First-principles data

1. the reaction Rh(CH2CHCH2)3* → Rh(CH2CHCH2)2(CH2CHCH)* + H* on Rh(111) precovered with 1.9 CH2CHCH2 per nm², 1.57 nm² cell: r²SCAN+rVV10//rev-vdW-DF2 (remark: the same calculation in rev-vdW-DF2 missed its lab check on clean surfaces' barriers; the barrier may be far too high, as the path may not begin at the reactant's lowest pose; the clean surface was searched harder than the layer; the slab's lower magnetic state isn't used) difference in gas-referenced transition-state energy between the covered and clean surfaces (covered − clean) 0.19 eV
2. reaction Mo(CH2CHCH2)Cp(CO)2* → MoCp(CO)2* + CH2CHCH2* on Mo(321) precovered with 6.6 CO per nm², 1.67 nm² cell: optB88-vdW//rev-vdW-DF2 (remark: the same calculation in rev-vdW-DF2 missed its lab check on clean surfaces' barriers; the barrier may be far too high, as the path may not begin at the reactant's lowest pose; the clean surface was searched harder than the layer; the saddle is mainly another motion than the bond's breaking; the clean surface's value is doubtful; it binds differently on the clean surface) difference in gas-referenced transition-state energy between the covered and clean surfaces (covered − clean) 1.65 eV
3. reaction Ir(EtCp)(cod)* → Ir(cod)* + (EtCp)* on Ir(211) precovered with 7.7 NH per nm², 1.82 nm² cell, cod: 1,5-cyclooctadiene: optB88-vdW//rev-vdW-DF2 (remark: the same calculation in rev-vdW-DF2 missed its lab check on clean surfaces' barriers; the saddle has no imaginary mode on a rigid slab; the clean surface was searched harder than the layer; DFT didn't follow the whole path; it binds differently on the clean surface) difference in gas-referenced transition-state energy between the covered and clean surfaces (covered − clean) 3.43 eV
4. reaction Ru(Me-amd)2(CO)2* → Ru(Me-amd)2(CO)* + CO* on Ru(0001) precovered with 5.0 O per nm², 1.59 nm² cell, Me-amd: N,N'-dimethylacetamidinate: RPBE//rev-vdW-DF2 (remark: the clean surface was searched harder than the layer) difference in gas-referenced transition-state energy between the covered and clean surfaces (covered − clean) 1.25 eV